## reaction 3 RhCp(CO)2(g) + 4 SiH3N(CH3)2(g) → Rh3Si4(s) + 3 CpH(g) + 4 CH3NCH2(g) + 6 CO(g) + 13/2 H2(g)
optB88-vdW//rev-vdW-DF2 results
remark: this method missed its lab check, putting depositions too far uphill
electronic contribution to the reaction energy: 4.66 eV
Gibbs free energy of reaction at 200 °C and 1 bar partial pressure of each gas: -4.07 eV
Gibbs free energy of reaction at 300 °C and 1 bar partial pressure of each gas: -5.66 eV
Gibbs free energy of reaction at 400 °C and 1 bar partial pressure of each gas: -7.25 eV

## reaction 2 MoOCl3(g) + Si2H6(g) → Mo(s) + MoO2Cl2(g) + 2 SiCl2(g) + 3 H2(g)
RPBE//rev-vdW-DF2 results
remark: this method missed its lab check, putting depositions too far uphill
electronic contribution to the reaction energy: 0.26 eV
Gibbs free energy of reaction at 200 °C and 1 bar partial pressure of each gas: -1.41 eV
Gibbs free energy of reaction at 300 °C and 1 bar partial pressure of each gas: -1.72 eV
Gibbs free energy of reaction at 400 °C and 1 bar partial pressure of each gas: -2.03 eV

## the reaction Mo(s) + MoO2I2(g) → MoI2(s) + MoO2(s)
RPBE//rev-vdW-DF2 results
remark: this method missed its lab check, putting depositions too far uphill
electronic contribution to the reaction energy: -0.73 eV
Gibbs free energy of reaction at 200 °C and 1 bar partial pressure of each gas: 0.47 eV
Gibbs free energy of reaction at 300 °C and 1 bar partial pressure of each gas: 0.71 eV
Gibbs free energy of reaction at 400 °C and 1 bar partial pressure of each gas: 0.95 eV

## reaction 2 Rh(s) + SiH4(g) → Rh2Si(s) + 2 H2(g)
RPBE//rev-vdW-DF2 results
remark: not checked against measurements
electronic contribution to the reaction energy: -2.12 eV
Gibbs free energy of reaction at 200 °C and 1 bar partial pressure of each gas: -2.65 eV
Gibbs free energy of reaction at 300 °C and 1 bar partial pressure of each gas: -2.75 eV
Gibbs free energy of reaction at 400 °C and 1 bar partial pressure of each gas: -2.85 eV

## reaction 10 Al3Ti(s) + Ti(N(CH3)2)3Cp(g) → 3 AlN(s) + 11 TiC(s) + 27 Al(s) + 23/2 H2(g)
r²SCAN+rVV10//rev-vdW-DF2 results
remark: this method missed its lab check, putting depositions too far uphill
electronic contribution to the reaction energy: -9.84 eV
Gibbs free energy of reaction at 200 °C and 1 bar partial pressure of each gas: -18.44 eV
Gibbs free energy of reaction at 300 °C and 1 bar partial pressure of each gas: -19.67 eV
Gibbs free energy of reaction at 400 °C and 1 bar partial pressure of each gas: -20.91 eV

## reaction Co(EtCp)2(g) → Co(s) + 19/2 C(s) + 9/2 CH4(g)
rev-vdW-DF2 results
remark: this method missed its lab check, putting depositions too far uphill
electronic contribution to the reaction energy: -5.18 eV
Gibbs free energy of reaction at 200 °C and 1 bar partial pressure of each gas: -7.31 eV
Gibbs free energy of reaction at 300 °C and 1 bar partial pressure of each gas: -7.70 eV
Gibbs free energy of reaction at 400 °C and 1 bar partial pressure of each gas: -8.08 eV

## the reaction TaCl5(g) + 13/2 Si2Cl6(g) → TaSi2(s) + 11 SiCl4(g)
RPBE//rev-vdW-DF2 results
remark: this method missed its lab check, putting depositions too far uphill
electronic contribution to the reaction energy: -1.78 eV
Gibbs free energy of reaction at 200 °C and 1 bar partial pressure of each gas: -3.57 eV
Gibbs free energy of reaction at 300 °C and 1 bar partial pressure of each gas: -3.89 eV
Gibbs free energy of reaction at 400 °C and 1 bar partial pressure of each gas: -4.19 eV

## the reaction RhCp(CO)2(g) + 5/2 N2O(g) → Rh(s) + 3/4 CpH(g) + CO2(g) + 9/4 CO(g) + 5/2 N2(g) + 1/4 H2O(g)
RPBE//rev-vdW-DF2 results
remark: this method missed its lab check, putting depositions too far uphill
electronic contribution to the reaction energy: -4.47 eV
Gibbs free energy of reaction at 200 °C and 1 bar partial pressure of each gas: -6.96 eV
Gibbs free energy of reaction at 300 °C and 1 bar partial pressure of each gas: -7.43 eV
Gibbs free energy of reaction at 400 °C and 1 bar partial pressure of each gas: -7.90 eV

## reaction 2 Ir(Me-amd)(CO)2(g) + 11 AlH3(N(CH3)3)(g) → Ir2Al9(s) + 2 AlH2(Me-amd)(g) + 11 N(CH3)3(g) + 4 CO(g) + 29/2 H2(g), Me-amd: N,N'-dimethylacetamidinate
optB88-vdW//rev-vdW-DF2 results
remark: this method missed its lab check, putting depositions too far uphill
electronic contribution to the reaction energy: -2.91 eV
Gibbs free energy of reaction at 200 °C and 1 bar partial pressure of each gas: -14.61 eV
Gibbs free energy of reaction at 300 °C and 1 bar partial pressure of each gas: -16.85 eV
Gibbs free energy of reaction at 400 °C and 1 bar partial pressure of each gas: -19.11 eV

## reaction IrH(PF3)4(g) + 23/3 NH3(g) → Ir(s) + 23/6 N2(g) + 4 PH3(g) + 12 HF(g)
RPBE//rev-vdW-DF2 results
remark: this method missed its lab check, putting depositions too far uphill
electronic contribution to the reaction energy: 11.95 eV
Gibbs free energy of reaction at 200 °C and 1 bar partial pressure of each gas: 2.56 eV
Gibbs free energy of reaction at 300 °C and 1 bar partial pressure of each gas: 0.94 eV
Gibbs free energy of reaction at 400 °C and 1 bar partial pressure of each gas: -0.70 eV

## reaction 1.321 TaSi2(s) + TaI5(g) → 0.4643 Ta5Si3(s) + 5/4 SiI4(g)
optB88-vdW//rev-vdW-DF2 results
remark: this method missed its lab check, putting depositions too far uphill
electronic contribution to the reaction energy: -0.08 eV
Gibbs free energy of reaction at 200 °C and 1 bar partial pressure of each gas: -0.26 eV
Gibbs free energy of reaction at 300 °C and 1 bar partial pressure of each gas: -0.29 eV
Gibbs free energy of reaction at 400 °C and 1 bar partial pressure of each gas: -0.32 eV

## reaction ScCp2Cl(g) + 2 [Al(N(CH3)2)3]2(g) → Al3Sc(s) + AlCl(g) + 12 CH3NCH2(g) + 5 C2H2(g) + 6 H2(g)
r²SCAN+rVV10//rev-vdW-DF2 results
remark: this method missed its lab check, putting depositions too far uphill
electronic contribution to the reaction energy: 37.72 eV
Gibbs free energy of reaction at 200 °C and 1 bar partial pressure of each gas: 19.02 eV
Gibbs free energy of reaction at 300 °C and 1 bar partial pressure of each gas: 15.70 eV
Gibbs free energy of reaction at 400 °C and 1 bar partial pressure of each gas: 12.37 eV

## reaction Ru(Me-amd)2(CO)2(g) + Si2H6(g) → Ru(s) + 2 SiH3N(C(CH3)(NCH3))(CH3)(g) + 2 CO(g), Me-amd: N,N'-dimethylacetamidinate
optB88-vdW//rev-vdW-DF2 results
remark: this method missed its lab check, putting depositions too far uphill
electronic contribution to the reaction energy: 0.81 eV
Gibbs free energy of reaction at 200 °C and 1 bar partial pressure of each gas: -0.65 eV
Gibbs free energy of reaction at 300 °C and 1 bar partial pressure of each gas: -0.94 eV
Gibbs free energy of reaction at 400 °C and 1 bar partial pressure of each gas: -1.22 eV

## reaction 4/3 Al(N(CH3)2)3(g) + 1/2 [RhCl(PF3)2]2(g) → RhAl(s) + 1/3 AlCl3(g) + 2 PF3(g) + 4 CH3NCH2(g) + 2 H2(g)
RPBE//rev-vdW-DF2 results
remark: this method missed its lab check, putting depositions too far uphill
electronic contribution to the reaction energy: 2.48 eV
Gibbs free energy of reaction at 200 °C and 1 bar partial pressure of each gas: -3.12 eV
Gibbs free energy of reaction at 300 °C and 1 bar partial pressure of each gas: -4.10 eV
Gibbs free energy of reaction at 400 °C and 1 bar partial pressure of each gas: -5.09 eV

## reaction Rh(CH2CHCH2)3(g) → Rh(s) + 21/4 C(s) + 15/4 CH4(g)
optB88-vdW//rev-vdW-DF2 results
remark: this method missed its lab check, putting depositions too far uphill
electronic contribution to the reaction energy: -5.31 eV
Gibbs free energy of reaction at 200 °C and 1 bar partial pressure of each gas: -6.99 eV
Gibbs free energy of reaction at 300 °C and 1 bar partial pressure of each gas: -7.31 eV
Gibbs free energy of reaction at 400 °C and 1 bar partial pressure of each gas: -7.62 eV

## the reaction Ni(CH2CHCH2)2(g) + SiH3CH3(g) → NiSi(s) + 7/2 C2H2(g) + 9/2 H2(g)
optB88-vdW//rev-vdW-DF2 results
remark: this method missed its lab check, putting depositions too far uphill
electronic contribution to the reaction energy: 6.96 eV
Gibbs free energy of reaction at 200 °C and 1 bar partial pressure of each gas: 2.31 eV
Gibbs free energy of reaction at 300 °C and 1 bar partial pressure of each gas: 1.52 eV
Gibbs free energy of reaction at 400 °C and 1 bar partial pressure of each gas: 0.71 eV

## reaction 4 RuSi(s) + [RuCl2(CO)3]2(g) → 3 SiO2(s) + 6 Ru(s) + 6 C(s) + SiCl4(g)
optB88-vdW//rev-vdW-DF2 results
remark: this method missed its lab check, putting depositions too far uphill
electronic contribution to the reaction energy: -15.08 eV
Gibbs free energy of reaction at 200 °C and 1 bar partial pressure of each gas: -13.70 eV
Gibbs free energy of reaction at 300 °C and 1 bar partial pressure of each gas: -13.43 eV
Gibbs free energy of reaction at 400 °C and 1 bar partial pressure of each gas: -13.15 eV

## reaction Ti(CH3)2Cp2(g) + 7/2 [AlCl3]2(g) + 17/2 H2(g) → Al3Ti(s) + 2 AlCp(g) + 2 Al(CH3)Cl2(g) + 17 HCl(g)
optB88-vdW//rev-vdW-DF2 results
remark: this method missed its lab check, putting depositions too far uphill
electronic contribution to the reaction energy: 24.24 eV
Gibbs free energy of reaction at 200 °C and 1 bar partial pressure of each gas: 17.90 eV
Gibbs free energy of reaction at 300 °C and 1 bar partial pressure of each gas: 16.63 eV
Gibbs free energy of reaction at 400 °C and 1 bar partial pressure of each gas: 15.38 eV

## the reaction Co(acac)3(g) + 1/2 Si2H6(g) → CoSi(s) + 9/4 CH3CHCHC(CH3)O(g) + 15/4 CO(g) + 3 H2(g), acac: acetylacetonate
optB88-vdW//rev-vdW-DF2 results
remark: this method missed its lab check, putting depositions too far uphill
electronic contribution to the reaction energy: 5.28 eV
Gibbs free energy of reaction at 200 °C and 1 bar partial pressure of each gas: -1.01 eV
Gibbs free energy of reaction at 300 °C and 1 bar partial pressure of each gas: -2.16 eV
Gibbs free energy of reaction at 400 °C and 1 bar partial pressure of each gas: -3.30 eV

## reaction WOF4(g) + 5 SiH4(g) → WSi2(s) + 2 SiF2(g) + SiO(g) + 10 H2(g)
rev-vdW-DF2 results
remark: this method missed its lab check, putting depositions too far uphill
electronic contribution to the reaction energy: -0.16 eV
Gibbs free energy of reaction at 200 °C and 1 bar partial pressure of each gas: -4.53 eV
Gibbs free energy of reaction at 300 °C and 1 bar partial pressure of each gas: -5.36 eV
Gibbs free energy of reaction at 400 °C and 1 bar partial pressure of each gas: -6.20 eV

## reaction Ni(iPr-dad)2(g) + 4 SiH2Cl2(g) → NiSi2(s) + 4 CH3C(CH2)NH2(g) + 2 SiCl2(g) + 2 C2H4(g) + 4 HCl(g), iPr-dad: 1,4-diisopropyl-1,4-diazabutadiene
r²SCAN+rVV10//rev-vdW-DF2 results
remark: this method missed its lab check, putting depositions too far uphill
electronic contribution to the reaction energy: 7.32 eV
Gibbs free energy of reaction at 200 °C and 1 bar partial pressure of each gas: 1.60 eV
Gibbs free energy of reaction at 300 °C and 1 bar partial pressure of each gas: 0.45 eV
Gibbs free energy of reaction at 400 °C and 1 bar partial pressure of each gas: -0.70 eV

## reaction Co(CO)3(NO)(g) + 2 SiH4(g) → CoSi2(s) + 3 CO(g) + 4 H2(g) + NO(g)
optB88-vdW//rev-vdW-DF2 results
remark: this method missed its lab check, putting depositions too far uphill
electronic contribution to the reaction energy: 2.29 eV
Gibbs free energy of reaction at 200 °C and 1 bar partial pressure of each gas: -0.93 eV
Gibbs free energy of reaction at 300 °C and 1 bar partial pressure of each gas: -1.53 eV
Gibbs free energy of reaction at 400 °C and 1 bar partial pressure of each gas: -2.13 eV

## reaction Al(N(CH3)2)3(g) + IrF6(g) + 3/2 H2(g) → IrAl(s) + 3 CH3NCH2(g) + 6 HF(g)
RPBE//rev-vdW-DF2 results
remark: this method missed its lab check, putting depositions too far uphill
electronic contribution to the reaction energy: -4.30 eV
Gibbs free energy of reaction at 200 °C and 1 bar partial pressure of each gas: -8.52 eV
Gibbs free energy of reaction at 300 °C and 1 bar partial pressure of each gas: -9.36 eV
Gibbs free energy of reaction at 400 °C and 1 bar partial pressure of each gas: -10.20 eV

## Ti(C6H6)2(g) + 2 SiH3N(CH3)2(g) → TiSi2(s) + 2 C6H6(g) + 2 CH3NCH2(g) + 4 H2(g)
rev-vdW-DF2 results
remark: this method missed its lab check, putting depositions too far uphill
electronic contribution to the reaction energy: 1.01 eV
Gibbs free energy of reaction at 200 °C and 1 bar partial pressure of each gas: -2.36 eV
Gibbs free energy of reaction at 300 °C and 1 bar partial pressure of each gas: -2.97 eV
Gibbs free energy of reaction at 400 °C and 1 bar partial pressure of each gas: -3.58 eV